Crystal, Symmetry, System, Functional, Energy of substitution [eV]
TaFeAs, Pnma, "Mo-for-Ta substitution (MoTa), 1 in 8", PET-OMat-S (machine-learned potential), 0.71
ordered In0.25Ga0.5Al0.25P, Pm, "Pb-for-In substitution (PbIn), 1 in 4", HSE06 hybrid DFT, 2.13